Compound; System; Theory; Remark; Log10 of the net rate per site in s⁻¹, ignoring competing reactions (150 °C); Log10 of the net rate per site in s⁻¹, ignoring competing reactions (250 °C); Log10 of the net rate per site in s⁻¹, ignoring competing reactions (350 °C)
methylated a-SiO2 (SiOCH model) with 2.8 Si-CH3 and 1.4 OH per nm²; "reaction Ru(tmm)(CO)3 → Ru(tmm)(CO)2* + CO (Ru(tmm)(CO)3 = tricarbonyl(trimethylenemethane)ruthenium) at a full inhibitor layer of pivalic acid (bound by tBuCOOH + OH* → C5H9O2* + H2O; 0.7 per nm²), A = 1.45 nm², P = 10 Pa"; transition-state theory on ωB97M-V//r²SCAN+rVV10; "not checked against measurements; a spectator ligand has slipped on or left its metal; from a constrained structure, not a true saddle; one patch of a glass that a learned potential made; the constraint may raise the top; the slab may have a lower form; the true top may be higher; with estimated vibrations"; -19.0; -15.5; -13.1